Calculated properties

| compound | system | theory | remark | E_act vs. separately adsorbed reactants [eV] |
|---|---|---|---|---|
| reaction Ru(dmbd)(CO)3* + O* → Ru(dmbd)(CO)2* + CO2* on Ru(10-15) | dmbd: 2,3-dimethylbutadiene | r²SCAN+rVV10//rev-vdW-DF2 | the same calculation in rev-vdW-DF2 missed its lab check; the barrier may be far too high, as the path may not begin at the reactant's lowest pose; only an estimate, as no saddle converged | 1.55 |